With DFT (r2SCAN), we obtain for SrMg2Pd (Cmcm) a pressure coefficient of the highest-frequency mode of 4.9 cm-1/GPa, a −d ln ω_max/d ln V of 0.73, a min. Grüneisen γ (modes ≥ 50 cm-1) of 0.58 and a bulk modulus B of 36 GPa. With r2SCAN+rVV10, we obtain for HoSI (Pmmn) a pressure coefficient of the highest-frequency mode of 5.2 cm-1/GPa, a −d ln ω_max/d ln V of 0.25, a min. Grüneisen γ (modes ≥ 50 cm-1) of -0.07 and a bulk modulus B of 16 GPa.